compound; space group; system; theory; remark; result
an isolated pair of neutral Ni and Sr atoms; -; lowest electronic state found, relative to the separate atoms; scalar-relativistic PBE0; not checked against measurements; "interaction energy (0.6 Å apart) 957.8 eV; interaction energy (0.7 Å apart) 538.5 eV; interaction energy (0.8 Å apart) 300.1 eV; interaction energy (0.9 Å apart) 173.9 eV; interaction energy (1 Å apart) 104.3 eV; interaction energy (1.1 Å apart) 63.68 eV"
TiBr4 adsorbed on bare Co(0001); -; coverage 1.19 per nm², intact; vdW-DF2; the same calculation in r2SCAN+rVV10 missed its lab check; adsorption energy (negative if bound) -1.43 eV
wurtzite AlN with Li on 16.7% of the cation sites and V on 16.7% of the cation sites; -; stress-free, one quasi-random Al32Li8V8N48 cell; HSE; "the same calculation in r2SCAN+rVV10 missed its lab check; only r2SCAN+rVV10 found the lowest electronic state"; "optical permittivity perpendicular to c 6.26; optical permittivity along c 5.86"
the reaction Al(N(CH3)2)I2* → Al(N(CH3)2)I* + I* on Al/Sc-terminated Al3Sc(111); -; -; harmonic transition-state theory on rev-vdW-DF2; this method missed its lab check on barriers; "log10 of the forward rate constant in s⁻¹ (200 °C) 11.2; log10 of the forward rate constant in s⁻¹ (300 °C) 11.4; log10 of the forward rate constant in s⁻¹ (400 °C) 11.5; log10 of the backward rate constant in s⁻¹ (300 °C, per site at unit coverages) 10.5; log10 of the reaction probability per collision from the gas (300 °C) 0.0"
isolated Cu adatom on Cu(111) with 0.25 ML of Cr substituted into the surface layer; -; -; GGA-PBEsol; the added element's arrangement is assumed; "distance to the nearest Cu atom (at the easiest hop's saddle) 2.28 Å; height above the clean surface's outermost atom (at the easiest hop's saddle) 1.73 Å; Bader charge (at the easiest hop's saddle) -0.05 e; magnitude of its Hirshfeld spin moment (at the easiest hop's saddle) 0.14 μB"
bond-scission step SiH2N(C(CH3)(NCH(CH3)2))(CH(CH3)2)(ad) → H(ad) + SiHN(C(CH3)(NCH(CH3)2))(CH(CH3)2)(ad) on the Si-terminated (111) facet of NiSi2; -; -; rev-vdW-DF2; this method missed its lab check; activation barrier from the adsorbed reactant 0.65 eV
HfF4(100); -; reaction Hf(CH3COO)* + 3 F* → Hf vacancy + HfF3(CH3COO)(g) at a top Hf atom (originally bonded to 6 F), 1.52 nm² cell; r²SCAN+rVV10; not checked against measurements; desorption energy of the etch product 4.52 eV
the gas-phase protolysis Ga(C2H5)3 + CH3OH → Ga(C2H5)2(CH3O) + C2H6; -; -; PW6B95-D3(BJ)//ωB97X-D3(BJ); -; reaction enthalpy at 298 K -96.7 kJ/mol
alpha-quartz SiO2; P3221; interstitial F next to interstitial H, charge 0, atom: F with 1 Si at 1.62 Å, part of the defect; HSE06 ΔSCF on r²SCAN geometries; such values missed their lab check, which had only other elements; core-level F 1s binding-energy shift (relative to F on O's site at charge +1) -4.78 eV
hydroxylated hexagonal La2O3(0001), with 10.0 OH per nm²; -; "surface O atom (bonded to H and 2 La; accepting an H bond from O; level with the surface's top heavy atom)"; r²SCAN ΔSCF on r²SCAN+rVV10 geometries; "its lab check passed, but had no case like this; one of several forms of this termination; the surface is metastable, as it has a lower form; the substrate's O line converged slowly"; initial-state part of the O 1s shift (relative to the substrate's own line) 0.72 eV
amorphous In-Ga-Zn-O (In:Ga:Zn = 1:2:1); -; "O atom (bonded to 1 In, 2 Ga and 1 Zn; to 1 In and 2 Ga without the defect; 3.80 Å from the defect) at an O vacancy holding two H (charge +2; as one H on metal and a hydroxyl; the missing O was bonded to 1 In, 2 Ga and 1 Zn; nearest metals Zn at 1.8 Å, In at 2.0 Å, Ga at 2.4 Å, Ga at 2.8 Å and Ga at 3.2 Å)"; HSE06 on r²SCAN geometries; "such values missed their lab check; a learned potential made the glass; includes a lasting rearrangement of the glass"; quadrupole coupling C_Q of ¹⁷O 4.53 MHz
CH3CH2C(O)CCHC adsorbed on Mo(110); -; -; RPBE//rev-vdW-DF2; the same calculation in rev-vdW-DF2 missed its lab check; formation energy (against CH4(g), H2O(g) and H2(g)) 6.21 eV
[Al(C2O4)(H2O)4]⁺(aq) + C2O4²⁻(aq) ⇌ [Al(C2O4)2(H2O)2]⁻(aq) + 2 H2O; -; ligand, in any protonation state: oxalate; ωB97M-V/SMD//B3LYP-D4 with 12 explicit outer waters plus a DLPNO-CCSD(T) correction found without them; "the same calculation in ωB97M-V/SMD missed its lab check; the method's mean absolute error on like measurements is 2.3 log units"; log10 of the binding constant at 25 °C 5.7
the reaction HfHNCl* → HfHN* + Cl* on Hf/N-terminated HfN(100); -; -; harmonic transition-state theory on r²SCAN+rVV10//rev-vdW-DF2; "the same calculation in rev-vdW-DF2 missed its lab check on barriers; the program warned about an electronic state"; "log10 of the forward rate constant in s⁻¹ (200 °C) 4.0; log10 of the forward rate constant in s⁻¹ (300 °C) 5.5; log10 of the forward rate constant in s⁻¹ (400 °C) 6.6; log10 of the backward rate constant in s⁻¹ (300 °C, per site at unit coverages) 9.0"
an isolated pair of neutral B and Cd atoms; -; lowest electronic state found, the interaction energy over the bare nuclei's repulsion; scalar-relativistic r²SCAN; not checked against measurements; "screening function (0.9 Å apart) 0.0170; screening function (1 Å apart) 0.0119; screening function (1.1 Å apart) 0.00854; screening function (1.2 Å apart) 0.00612; screening function (1.3 Å apart) 0.00435; screening function (1.4 Å apart) 0.00304"
hydroxylated m-HfO2(-111) slab with 2.3 singly coordinated and 2.3 bridge-bonded OH groups per nm² of surface; -; "surface Hf atom (bonded to 6 O, and to O of the adsorbate; 1.8 Å below the adsorbate-free surface's top heavy atom) beside intact adsorbed CF3COOH, θ = 0.76 nm⁻²"; r²SCAN+rVV10; "at best metastable, as a reacted form is lower; a bond of the surface opens"; "shortest bond length Hf-O 2.05 Å; longest bond length Hf-O 2.26 Å; bond length Hf-O (to the adsorbate) 2.34 Å"